Computed values

According to r2SCAN, N on S's site next to a vacancy of S in 2H-MoS2 (P63/mmc) (2H polytype, at the measured lattice, charge +1, C3v symmetry) (remark: the structure may be metastable in r2SCAN) has a mean N–Mo distance (defect N to 3 Mo neighbours) of 1.930 Å and a total magnetic moment (spin contribution) of 0 Bohr magnetons.